{"formula": "the reaction Mo((CH3)3CN)(N(CH3)2)2* → Mo(N(CH3)2)2* + (CH3)3CN* on Si-terminated tetragonal MoSi2(112)", "xc": "r2SCAN+rVV10//rev-vdW-DF2", "remark": "this method puts whole depositions too far uphill", "reaction energy for separately adsorbed reactants and products [eV]": -0.93}
{"formula": "amorphous SiO2 with 4.1 OH/nm²", "case": "reaction O-H* + Mo(NMe2)4 → O-Mo(NMe2)3* + HNMe2 (Mo(NMe2)4 = tetrakis(dimethylamido)molybdenum) at a full inhibitor layer of acetic acid (bound by AcOH + OH* → C2H3O2* + H2O; 3.4 per nm²), surface cell area 1.45 nm²", "xc": "rev-vdW-DF2//r2SCAN+rVV10", "remark": "not checked against measurements; one patch of a glass that a learned potential made; the slab has a lower form", "final-state energy with products adsorbed, relative to reactants at infinite separation [eV]": -0.33, "energy of the separated products relative to the separated reactants [eV]": 0.04}
{"formula": "the reaction CHCHCHCHCHO* + O* → CHCHCHCHCO* + OH* on Co(0001)", "xc": "optB88-vdW//rev-vdW-DF2", "remark": "not checked against measurements", "reaction energy for separately adsorbed reactants and products [eV]": 0.11}
{"formula": "clean Ru(0001) surface", "case": "reaction Hf(NMe2)4 → C8H23HfN4* + H* (by C-H scission; Hf(NMe2)4 = tetrakis(dimethylamido)hafnium) at a full inhibitor layer of 1,3-dimethylimidazol-2-ylidene (bound by IMe → C5H7N2* + ½ H2; 3.8 per nm²), surface cell area 1.57 nm²", "xc": "r2SCAN+rVV10", "remark": "not checked against measurements; a product has no bond to the surface, and might desorb", "final-state energy with products adsorbed, relative to reactants at infinite separation [eV]": 0.51}
{"formula": "reaction H2* → 2 H* on Al/Sc-terminated Al3Sc(111) precovered with 13.8 N per nm²", "case": "supercell area of 1.16 nm²", "xc": "optB88-vdW//rev-vdW-DF2", "remark": "not checked against measurements; the surface itself rearranges; the layer rearranges into a lower form than its reference; the layer is metastable", "reaction energy for separately adsorbed reactants and products [eV]": -1.51}
{"formula": "reaction MoH2(EtCp)2* → MoH2(cyclo[C(CHCH3)CHCHCHCH])(EtCp)* + H* on Mo(110)", "xc": "RPBE//rev-vdW-DF2", "remark": "this method puts whole depositions too far uphill", "reaction energy for separately adsorbed reactants and products [eV]": -0.26}
{"formula": "CC(O)CHC(C)O* dissociation into CC(O)CHCO* and C* on Rh(211)", "xc": "optB88-vdW//rev-vdW-DF2", "remark": "not checked against measurements", "reaction energy for separately adsorbed reactants and products [eV]": -0.05}
{"formula": "MoCl4* + SiH3* → MoCl3* + SiH3Cl* on Mo3Si(110) (Si termination)", "xc": "optB88-vdW//rev-vdW-DF2", "remark": "this method puts whole depositions too far uphill", "reaction energy for separately adsorbed reactants and products [eV]": -0.53}
{"formula": "hydrogenated a-SiCN containing 39 atom % H (Si36N22C28H54 supercell)", "case": "reaction Si-N + HF → Si-F + H-N of one molecule with one Si-N bond, at one 1.79 Å bond selected for low product energy, attacked Si coordinated by 4 N, leaving N by 3 Si, Si–N–Si angles of 112° and 127° to the breaking bond", "xc": "r2SCAN on r2SCAN+rVV10 geometries", "remark": "the same calculation in r2SCAN+rVV10 missed its lab check on reaction energies; the glass is a bond-switching model; the molecule splits at another bond first", "energy change on reaction, starting from the free gas and the gas-free glass (negative when favoured) [eV]": -2.14}
{"formula": "bare TiN(100) slab", "case": "reaction [C4H9S]* + Mo(PhEt)2 → [C4H9S]Mo(PhEt)* + PhEt (Mo(PhEt)2 = bis(ethylbenzene)molybdenum) at a full inhibitor layer of butanethiol (bound by BuSH → C4H9S* + ½ H2; 5.6 per nm²), less one molecule per cell,, surface cell area 1.78 nm²", "xc": "rev-vdW-DF2//r2SCAN+rVV10", "remark": "not checked against measurements; a product has no bond to the surface, and might desorb; a structure isn't fully relaxed; the reference layer relaxed to a lower form", "energy of the separated products relative to the separated reactants [eV]": 1.64}
{"formula": "amorphous Al2O3 with 7.2 OH/nm²", "case": "reaction MoCl5 → MoCl4* + Cl* at a full inhibitor layer of butylsilane (bound by SiH3(nBu) + H* → SiC4H11* + H2; 2.7 per nm²), surface cell area 1.11 nm²", "xc": "optB88-vdW//r2SCAN+rVV10", "remark": "not checked against measurements; one patch of a glass that a learned potential made; the slab has a lower form", "final-state energy with products adsorbed, relative to reactants at infinite separation [eV]": -0.80}
{"formula": "amorphous HfO2 with 6.7 OH/nm²", "case": "reaction AsH3 → AsH2* + H*, surface cell area 1.19 nm²", "xc": "HSE06-D3(BJ)//r2SCAN+rVV10", "remark": "not checked against measurements; one patch of a glass that a learned potential made", "final-state energy with products adsorbed, relative to reactants at infinite separation [eV]": 1.22}
{"formula": "H-covered Si0.5Ge0.5(001)-2×1, strained to the lattice of Si (−2.0%)", "case": "reaction H* + H* → H2(g) (recombinative desorption) at neighbouring atoms of two dimers in one row (Si-H and Ge-H), 2.36 nm² cell", "xc": "RPBE//r2SCAN+rVV10", "remark": "not checked against measurements; one random arrangement of the alloy", "energy of reaction to the separated products [eV]": 1.78, "ΔE_rxn (adsorbed products, before desorption) [eV]": 1.83, "energy of desorption of the gaseous product [eV]": -0.04}
{"formula": "surface reaction C2H4(ad) → 2 CH2(ad) on the Si-terminated (011) face of IrSi (lattice constants b < a < c)", "xc": "rev-vdW-DF2", "remark": "not checked against measurements", "reaction energy for separately adsorbed reactants and products [eV]": 0.24}
{"formula": "reaction NiCp(NO)* → Ni(NO)* + (Cp)* on Si-terminated NiSi2(111)", "xc": "RPBE//rev-vdW-DF2", "remark": "this method puts whole depositions too far uphill", "reaction energy for separately adsorbed reactants and products [eV]": -0.30}
{"formula": "x = 1.5 composition of a-SiOₓ modeled by Si44O66", "case": "reaction Si-O + H2O → Si-OH + H-O of one molecule with one Si-O bond, attack at the Si of one SiO4 unit, 1.63 Å bond picked for low final-state energy, leaving O shared by 2 Si with a bridging angle of 153°", "xc": "PBE0-D3(BJ) on r2SCAN+rVV10 geometries", "remark": "the same calculation in r2SCAN+rVV10 missed its lab check on reaction energies; the glass is a bond-switching model", "energy change on reaction, starting from the free gas and the gas-free glass (negative when favoured) [eV]": -0.34}
{"formula": "amorphous Si3N4 with 4.3 NH2 and 4.3 NH per nm²", "case": "reaction [C3H4F3S]* + MoCl5 → Cl* + [C3H4F3S]MoCl4 at a full inhibitor layer of CF3C2H4SH (bound by CF3C2H4SH + NH2* → C3H4SF3* + NH3; 3.4 per nm²), 1.16 nm² cell", "xc": "HSE06-D3(BJ)//r2SCAN+rVV10", "remark": "not checked against measurements; its edge-sharing tetrahedra may be unusually reactive; one patch of a glass that a learned potential made; the separated products may be too high; the slab has a lower form", "energy of the separated products relative to the separated reactants [eV]": -0.37}
{"formula": "CH2CHCHCH2O* + O* → CH2CHCHCHO* + OH* on Ir(211)", "xc": "RPBE//rev-vdW-DF2", "remark": "not checked against measurements", "reaction energy for separately adsorbed reactants and products [eV]": -0.32}
{"formula": "bare C54-TiSi2(001)", "case": "reaction MoO2Cl2 → MoOCl2* + O* at a full inhibitor layer of aniline (bound by aniline → C6H6N* + H*; 4.5 per nm²), 1.57 nm² cell", "xc": "rev-vdW-DF2//r2SCAN+rVV10", "remark": "not checked against measurements; the slab has a lower form", "final-state energy with products adsorbed, relative to reactants at infinite separation [eV]": -0.63}
{"formula": "adsorbed NbCl5 + adsorbed Si → adsorbed NbCl4 + adsorbed SiCl on Si-terminated NbSi2(10-12)", "xc": "RPBE//rev-vdW-DF2", "remark": "this method puts whole depositions too far uphill", "reaction energy for separately adsorbed reactants and products [eV]": -0.67}
{"formula": "the reaction Al(CH3CH(CH2)CH3)3Br* + TiBr3* → Al(CH3CH(CH2)CH3)2Br* + Ti(CH3CH(CH2)CH3)Br3* on Al-terminated γ-TiAl(110)", "xc": "RPBE//rev-vdW-DF2", "remark": "this method puts whole depositions too far uphill; may include the slab's own magnetism", "reaction energy for separately adsorbed reactants and products [eV]": 0.03}
{"formula": "borophosphosilicate glass (Si28B6P4O75, B:P:Si = 3:2:14)", "case": "reaction Si-O + HF → Si-F + H-O of one molecule with one Si-O bond, one site selected for a low-lying product, d(Si–O) = 1.61 Å, ∠Si–O–B = 130°, attacked Si with 4 O neighbors, leaving O with 1 B and 1 Si", "xc": "r2SCAN+rVV10", "remark": "this method missed its lab check on reaction energies; the glass is a bond-switching model", "energy change on reaction, starting from the free gas and the gas-free glass (negative when favoured) [eV]": -0.76}
{"formula": "Si(100)-(2×1):H with one H per dimer atom", "case": "reaction Ru(C6H6)(chd) → RuC12H14(H)* (in which its Ru-C bond parts, with what it took from the surface in brackets; Ru(C6H6)(chd) = (benzene)(1,3-cyclohexadiene)ruthenium), surface cell area 1.18 nm²", "xc": "rev-vdW-DF2//r2SCAN+rVV10", "remark": "not checked against measurements", "final-state energy with products adsorbed, relative to reactants at infinite separation [eV]": -0.45}
{"formula": "amorphous Si2N2O with 1.7 NH2, 3.4 OH and 3.4 NH per nm²", "case": "reaction N-H* + SiHCl3 → N-SiHCl2* + HCl, 1.18 nm² cell", "xc": "optB88-vdW//r2SCAN+rVV10", "remark": "not checked against measurements; its edge-sharing tetrahedra may be unusually reactive; one patch of a glass that a learned potential made; the product isn't quite the equation's; the slab has a lower form", "energy of the separated products relative to the separated reactants [eV]": -0.09}